DFT results

Within RPBE on rescaled r2SCAN geometries, the W_Cu–S_Cu defect pair in copper (Fm-3m) (108-site supercell, 3.96 Å apart, on lattice sites 3.57 Å apart, sharing no host neighbours) (remark: the same calculation in r2SCAN missed its lab check on indium's pairs in Cu and Ag; the interaction reaches far, so further shells and periodic images may matter) is found to have a binding energy Eb (positive values indicate an attractive interaction) of -0.087 eV. Interstitial Ag in cubic Y2O3 (Ia-3) was studied in DD-RSH-CAM (remark: a lower state may be missing; the carriers may be the host's own; this method missed its lab check on levels), where its emission bandwidth at 300 K for electron capture by a center of charge +2 equals 0.74 eV. An O atom (bonded to 1 In, 1 Ga and 2 Zn; to 2 Ga and 1 Zn without the defect; 3.82 Å from the defect) at interstitial H (charge -1; as a hydroxyl; nearest metals Ga at 2.4 Å, In at 2.7 Å, In at 2.8 Å, Ga at 3.1 Å and Zn at 3.4 Å) in amorphous In-Ga-Zn-O (In:Ga:Zn = 1:3:2) was studied in r2SCAN meta-GGA (remark: such values missed their lab check; a learned potential made the glass; metals trap two of the electrons, and in HSE06 such forms are almost never as stable as charge +1), where its ¹⁷O C_Q equals 1.96 MHz and its quadrupolar asymmetry parameter ηQ equals 0.81. the WBr4 + CH3Br abstraction channel of the gas-phase WBr5 + CH3 reaction was studied in PBE0-D3(BJ)//ωB97X-D3(BJ) (remark: the same calculation in ωB97M-V missed its lab check on transition metals' reaction enthalpies; strong spin-orbit coupling is left out), where its ΔH_rxn at 298 K equals -109.0 kJ/mol. Rh_2/O-TiN(111) (full O layer on the next N sites) (energetically preferred 3D or upright adsorption geometry) was studied in r2SCAN+rVV10 (remark: an idealized termination), where its shortest Rh-Rh internuclear distance in the cluster equals 2.34 angstrom, its nearest-neighbour distance to surface O equals 2.26 angstrom, its net Bader charge of the cluster equals 0.69 e, its net Hirshfeld spin moment of the cluster equals 4.6 μ_B and its cluster–substrate binding energy excluding the relaxation of the detached cluster (positive = bound) equals 1.71 eV. Within DFT (PBEsol), the band of the antisymmetric Si-H stretch of SiH3 bonded to Ge (2 modes per cell) at the reacting site after the step SiH3CH3(g) → SiH3* + CH3* (at neighbouring atoms of two dimers in one row (bare Ge and bare Ge)) on otherwise hydrogen-saturated 2×1 silicon (001) surface (2.4 nm² supercell) (remark: the product may have lower forms) is found to have a harmonic freq. (intensity-weighted avg.) of 2147 cm-1. Within HSE06 on r2SCAN geometries, an O atom (bonded to 1 In, 1 Ga and 1 Zn; 2.96 Å from the defect) at an O vacancy holding one H (charge -1; as H on metal; the missing O was bonded to 1 In and 2 Zn; nearest metals Zn at 1.9 Å, In at 2.4 Å, Zn at 2.8 Å, Ga at 3.2 Å and Ga at 3.4 Å) in InGaZnO4 in a low-density amorphous state at 5.24 g/cm³ (remark: such values missed their lab check; a learned potential made the glass; metals trap two of the electrons, and in HSE06 such forms are almost never as stable as charge +1) is found to have a ¹⁷O C_Q of 4.50 MHz. Within HSE06 hybrid DFT, the Si–H complex (Si_N–H_i) in beta-silicon nitride (defect charge -1, S = 1/2, N position (3 × Si, d_avg = 1.74 Å), ~C1 point symmetry) (remark: this charge is never the stable one) is found to have a N↑ − N↓ summed over all H atoms of 0.21 electrons, a N↑ − N↓ summed over all N atoms of 0.22 electrons and a N↑ − N↓ summed over all Si atoms of 0.58 electrons. An O atom (bonded to 3 Ga; 3.71 Å from the defect) at an O vacancy (charge +2; the missing O was bonded to 4 In; nearest metals In at 2.4 Å, In at 2.6 Å, In at 2.6 Å, In at 2.7 Å and Ga at 3.8 Å) in amorphous In-Ga-Zn-O (In:Ga:Zn = 3:2:1) was studied in r2SCAN meta-GGA (remark: such values missed their lab check; a learned potential made the glass), where its ¹⁷O C_Q equals 5.61 MHz and its quadrupolar asymmetry parameter ηQ equals 0.35. The band of the antisymmetric N-H stretch of NH2 bonded to Hf and N (one mode per cell) at the reacting site after the step O-HfCl3* + N2H4 → O-HfCl2(NHNH2)* + HCl (earlier: HfCl4 binds at O-H and loses Cl as HCl) on low-cristobalite SiO2(101) (single-silanol coverage: 4.9 nm⁻²) (1.6 nm² supercell) was studied in rev-vdW-DF2 (remark: not checked against measurements; the product may have lower forms), where its IR intensity per cell with the field normal to the surface equals 4.0 km/mol. Atomic chlorine adsorbed on the (0001) surface of ruthenium (P63/mmc) (Cl in a mid-terrace hcp site, bound to 3 terrace Ru atoms, one Cl per 8.1 Å of step, close-packed A step (square microfacet), unreconstructed vicinal (01-19) surface, alternating A and B steps, mean terrace width 10.5 Å) was studied in DFT (PBEsol) (remark: converged only to about 0.04 eV), where its ΔΦ relative to the clean surface equals -0.08 eV. Within HSE06 on r2SCAN+rVV10 geometries, 2H-MoS2 (P63/mmc) with Nb on 4.17% of the Mo sites (7.7×10²⁰ cm⁻³) (bulk layered crystal, periodic array of neutral dopants, at the undoped r2SCAN+rVV10 lattice, no spin-orbit coupling) (remark: not checked against measurements) is found to have a Fermi level depth below the valence band maximum (undoped host, rigid-band approximation, same hole concentration) of 0.408 eV and a N(EF) of the undoped host with rigid bands at the same hole concentration of 3.2e+21 per eV per cm³. a cyclo[C(CH2CH3)(SiCl3)CHCHCHCH] adsorbate on IrSi(011) with Si termination (axes b < a < c) was studied in r2SCAN+rVV10//rev-vdW-DF2 (remark: the same calculation in rev-vdW-DF2 missed its lab check on binding energies), where its adsorption Gibbs free energy ΔG_ads(T, p) at T = 200 °C and p = 10 Pa, harmonic approximation equals -0.66 eV, its adsorption Gibbs free energy ΔG_ads(T, p) at T = 300 °C and p = 10 Pa, harmonic approximation equals -0.33 eV and its adsorption Gibbs free energy ΔG_ads(T, p) at T = 400 °C and p = 10 Pa, harmonic approximation equals -0.01 eV. Within rev-vdW-DF2 on r2SCAN+rVV10 geometries, one N2 molecule in amorphous-phase Ta2O5 (at the limiting aperture of a single model cell, centered 2.17 Å from the closest atom of the undeformed glass, with a nearest contact of 2.43 Å from diffusant N to network O) (remark: not checked against measurements; a learned potential made the glass; what the saddle joins is unconfirmed; the top is approximate, as no saddle converged) is found to have an ETS − E_gas for permeation (TS: highest point of the easiest path through the glass, gas: free-gas reference state) of 2.59 eV and an overall diffusion barrier along the optimal minimum-energy path (MEP) through the glass, referenced to the lowest-energy site of 2.21 eV. Within r2SCAN + Landauer transport, the Σ3 (441)/(225)[1-10] asymmetric tilt grain boundary in CsCl-type RuAl (remark: this method missed its lab check on pure metals' clean boundaries; may not be converged) is found to have a resistance-area product of 1.49 fΩ m², a ⟨R⟩ for electrons impinging from the (441) grain of 67.1 %, a ⟨R⟩ for electrons impinging from the (225) grain of 66.7 % and a Landauer conductance per unit area of 0.4492 ×10¹⁵ S/m². Within r2SCAN meta-GGA, an O atom (bonded to 1 In and 2 Ga at 1.80 to 2.24 Å) in amorphous In-Ga mixed oxide with a molar In-to-Ga ratio of 1:1 (no defects, quench #3) (remark: such values missed their lab check; a learned potential made the glass; the sign means little, as η is near 1) is found to have a ¹⁷O C_Q of 4.48 MHz and a quadrupolar asymmetry parameter ηQ of 0.90. Within scalar-relativistic r2SCAN, an isolated pair of neutral Sc and Y atoms (lowest electronic state found, positive if the Y end is positive) is found to have an electric dipole moment at an internuclear distance of 0.25 Å of 2.48 D, an electric dipole moment at an internuclear distance of 0.3 Å of 1.51 D, an electric dipole moment at an internuclear distance of 0.35 Å of 3.31 D, an electric dipole moment at an internuclear distance of 0.4 Å of 2.17 D, an electric dipole moment at an internuclear distance of 0.45 Å of 1.88 D and an electric dipole moment at an internuclear distance of 0.5 Å of 1.70 D. an antiparallel bilayer of PtSe2 on ZrS2 in AbC AcB stacking (sites lettered from the bottom, anions in capitals, strained to a common lattice) was studied in DFT-LDA (remark: not checked against measurements), where its VB edge position relative to E_vac on the upper side equals -5.781 eV and its vacuum-aligned CBM (top-side vacuum reference) equals -5.488 eV. (ethylcyclopentadienyl)(pyrrolyl)ruthenium adsorbed on a-TiO2 with an OH site density of 4.1 sites/nm² (1.46 nm² surface unit cell) was studied in ωB97M-V//r2SCAN+rVV10 (remark: not checked against measurements; one patch of a glass that a learned potential made), where its ΔE_ads for the molecularly adsorbed state (negative = stable) equals -1.83 eV. Within RPBE//r2SCAN+rVV10, the reaction O-H* + SiMe3(NMe2) → O-SiMe3* + HNMe2 (first ligand exchange) on hydroxylated monoclinic ZrO2(-111), with 2.3 terminal OH, 2.3 bridging OH and 2.3 H2O per nm² (1.33 nm² cell) (remark: not checked against measurements) is found to have an E(pre-reaction complex) − E(surface) − E(gas-phase reactant) of 0.49 eV, a ΔE_rxn (separated reactants → separated products) of -0.16 eV, a reaction energy from separated reactants to separated products at the most favorable site found of -0.23 eV, a reaction energy ΔEr before product desorption, referenced to the separated reactants of 0.31 eV and a desorption energy of the gas-phase product of -0.47 eV. Within r2SCAN meta-GGA, H at the coherent interface of Rh(111) with Ru(0001) (most stable site, one solute atom per 0.75 nm², matched at 1:1 surface cells, rotated by 0°, Ru strained by -0.6% and -0.6%) (remark: an idealized interface, with no sites tried inside the Ru) is found to have a d_min(H-Rh) at the H solute of 1.90 angstrom, an atoms-in-molecules (AIM) charge of the H solute atom of -0.11 e and an atomic volume of the H solute (Voronoi) of 7.4 Å3. one Ta atom on free-standing monolayer 1H-MoS2 with Re in place of one Mo was studied in RPBE on r2SCAN+rVV10 geometries (remark: not checked against measurements), where its ΔE‡ for passage through the sheet, relative to the landing site equals 3.05 eV. The recoil ejection of HfF from the surface of amorphous HfO2 with 6.7 OH per nm², then modified (OH replaced by F: 0.8 per nm²) (1.19 nm² cell, 0 K, one simulation of a 15.4 eV kick along the outward normal to the whole HfF unit, which is anchored by 6 Hf-O bonds and whose Hf sits 1.67 Å below the top atom) was studied in r2SCAN molecular dynamics (remark: may be off, as the trajectory didn't conserve energy well; the fragment may still share charge with the slab where its flight was stopped; a learned potential made the glass), where its Ek of HfF normal to the surface (t = 13.3 fs) equals 13.57 eV, its Ek of HfF normal to the surface (t = 28.3 fs) equals 10.64 eV, its Ek of HfF normal to the surface (t = 44.8 fs) equals 8.08 eV, its Ek of HfF normal to the surface (t = 64.3 fs) equals 7.19 eV, its Ek of HfF normal to the surface (t = 82.3 fs) equals 5.99 eV and its Ek of HfF normal to the surface (t = 107.8 fs) equals 2.87 eV. Within HSE06+rVV10 on r2SCAN+rVV10 geometries, lone Fe atom on a substrate-free pristine 1T-HfSe2 single layer (remark: the same calculation in r2SCAN+rVV10 missed its lab check) is found to have an E_bind at the most favourable binding site, free-atom reference, positive when bound of 2.55 eV and a ΔETS for atom permeation, referenced to the gas-phase atom of -0.14 eV. Within DFT-LDA, planar-constrained hexagonal h-GaN with 8.33% of the cations replaced by B (on a wurtzite-phase (0001) template at +2% epitaxial strain, single quasirandom Ga44B4N48 supercell) (remark: not checked against measurements) is found to have a unit-cell parameter a of 3.163 angstrom and a lattice parameter c of 4.952 angstrom. Within RPBE ΔSCF on r2SCAN+rVV10 geometries, an F atom (bonded to Sn; one of 4 alike) of gaseous tin tetrafluoride (SnF4) (molecule in vacuo) is found to have a F 1s binding energy (referenced to the vacuum level, calibrated to one measured line) of 692.71 eV and a F 1s core-electron binding energy shift (ΔCEBE) relative to F bound to H in an isolated HF molecule of -1.60 eV. the bcc Mo(110) / about 7 Å of melt-quenched MoO2 / fcc Cu(111) junction (the lowest in energy of 3 small samples, listed from the bottom up, matched at 11:14 surface cells, strained by up to 1.7%, each crystal's close-packed rows turned from the last one's by 4°) was studied in r2SCAN meta-GGA (remark: a learned potential made the glass; the film has reacted with the leads), where its Bader charge per area on the lower Mo (positive = electron loss) equals 9.5 e/nm², its Bader charge per area on the MoO2 (positive = electron deficit) equals -10.1 e/nm² and its areal Bader charge density of the top Cu equals 0.6 e/nm². a single adatom of Ru on W(110) with one quarter of its top-layer sites taken by Pd was studied in transition-state theory on r2SCAN+rVV10 (remark: not checked against measurements; a lower route may have been missed; a lower site may have been missed; the added element's arrangement is assumed; the prefactor is assumed, and may be tenfold off), where its adatom-surface atom exchange rate per path at 25 °C equals 3.7e-14 s⁻¹, its adatom-surface atom exchange rate per path at 100 °C equals 5.7e-09 s⁻¹, its adatom-surface atom exchange rate per path at 250 °C equals 0.0046 s⁻¹ and its adatom-surface atom exchange rate per path at 400 °C equals 8.6 s⁻¹. polar orthorhombic (Pca21) HfO2 with Er on 6.25% of the cation sites and compensating vacancies on 1.56% of the O sites (stress-free, one quasi-random Hf30Er2O63 cell, lowest unconstrained path found for polarization reversal in 32 formula units) was studied in r2SCAN meta-GGA (remark: not checked against measurements), where its polarization switching barrier equals 56.1 meV per formula unit. MnP-type PdSi (Pnma) was studied in r2SCAN meta-GGA (remark: not checked against measurements), where its fraction of the Fermi surface area on open sheets equals 49 % and its Se,closed/SFS (area ratio, closed electron pockets to total Fermi surface) equals 51 %. ZnO (wurtzite), Li content 16.7% and Al content 16.7% of cation sites (fully relaxed Zn32Li8Al8O48 supercell, one special quasi-random structure) was studied in HSE06 hybrid DFT (remark: not checked against measurements), where its piezoelectrically stiffened longitudinal sound velocity along the c axis equals 6.29 km/s. Within PBEsol (partly with r2SCAN force constants) + T-matrix and Boltzmann transport, Bi on a lattice site in carbon (Fd-3m) (+1 charge state, 1 × 10²⁰ defects per cm³, excluding phonon scattering by free carriers) (remark: the same calculation in r2SCAN missed its lab check on dopants that give free carriers; from a small supercell, whose images affect the defect strongly) is found to have a reduction in lattice thermal conductivity at 300 K of 82 % and an added lattice thermal resistivity Δ(1/κL) at 300 K of 2.0 m K/kW.